First-principles data

crystal	space group	functional	net spin moment [Bohr magnetons per atom]
PtCuSe<sub>2</sub>	P2<sub>1</sub>/m	r²SCAN+rVV10	0.00
Ba2HfOS3	Cmcm	r2SCAN	0.00
Al<sub>3</sub>Fe	P4/mmm	r2SCAN	0.00
GaAuMn	P6<sub>3</sub>/mmc	r2SCAN	0.00
RuNi<sub>2</sub>Li<sub>3</sub>O<sub>6</sub>	Fddd	r²SCAN+U	0.00
MoSc<sub>2</sub>N	P2<sub>1</sub>/m	r2SCAN	0.00
MoBiO<sub>3</sub>	P-1	r²SCAN+rVV10	0.00
Fe<sub>2</sub>Mg<sub>2</sub>Se<sub>5</sub>	Pmmn	r²SCAN+rVV10	0.00